{"compound": "BaGdCuSe2S", "space_group": "Cmcm", "method": "r2SCAN+rVV10", "volume [Å³ per atom]": 24.6}
{"compound": "C18H20CuN6O14", "space_group": "P-1", "method": "r2SCAN+rVV10", "volume [Å³ per atom]": 9.2}
{"compound": "La3RhAu2", "space_group": "C2/m", "method": "r²SCAN", "volume [Å³ per atom]": 28.4}
{"compound": "BaTh(PO4)2", "space_group": "C2", "method": "r²SCAN", "volume [Å³ per atom]": 14.6}
{"compound": "Ba5Pt2In", "space_group": "Immm", "method": "r²SCAN", "volume [Å³ per atom]": 39.4}
{"compound": "CoPd4Ag", "space_group": "P4/mmm", "method": "r²SCAN", "volume [Å³ per atom]": 14.7}
{"compound": "Y3FeAl3Si2", "space_group": "P-62m", "method": "r²SCAN", "volume [Å³ per atom]": 19.1}
{"compound": "NaLiNpSe3", "space_group": "P21/m", "method": "r2SCAN+rVV10", "volume [Å³ per atom]": 24.1}
{"compound": "GdCu2ScO4", "space_group": "P-3m1", "method": "r²SCAN", "volume [Å³ per atom]": 14.4}
{"compound": "AgCu3F7", "space_group": "P-1", "method": "r²SCAN", "volume [Å³ per atom]": 12.7}
{"compound": "SbAsTe3", "space_group": "Pnma", "method": "r2SCAN+rVV10", "volume [Å³ per atom]": 31.6}
{"compound": "RbTl2VBr6", "space_group": "R-3", "method": "r2SCAN+U+rVV10", "volume [Å³ per atom]": 34.1}
{"compound": "Fe6GaSi", "space_group": "P4/mmm", "method": "r²SCAN", "volume [Å³ per atom]": 11.8}
{"compound": "Ba3LaPt2O9", "space_group": "C2/c", "method": "r²SCAN", "volume [Å³ per atom]": 15.8}
{"compound": "GdScZn4", "space_group": "P6/mmm", "method": "r²SCAN", "volume [Å³ per atom]": 18.8}
{"compound": "Fr2SeO3", "space_group": "P-3m1", "method": "r2SCAN+rVV10", "volume [Å³ per atom]": 25.7}
{"compound": "Ru3Rh", "space_group": "Pmm2", "method": "r²SCAN", "volume [Å³ per atom]": 13.5}
{"compound": "Eu3Pd4P4", "space_group": "Pmmm", "method": "r²SCAN", "volume [Å³ per atom]": 19.0}
{"compound": "InB4O7", "space_group": "Pmn21", "method": "r²SCAN", "volume [Å³ per atom]": 8.4}
{"compound": "Sc4Co3Ga", "space_group": "P4/mmm", "method": "r²SCAN", "volume [Å³ per atom]": 16.4}
{"compound": "Y2HfIr4Ge3", "space_group": "P-4m2", "method": "r²SCAN", "volume [Å³ per atom]": 18.4}
{"compound": "MgVF6", "space_group": "C2/m", "method": "r2SCAN+U", "volume [Å³ per atom]": 13.0}
{"compound": "CsNi(CN)2Cl", "space_group": "I4/mmm", "method": "r²SCAN", "volume [Å³ per atom]": 19.9}
{"compound": "Ru2WAl", "space_group": "P4/mmm", "method": "r²SCAN", "volume [Å³ per atom]": 13.9}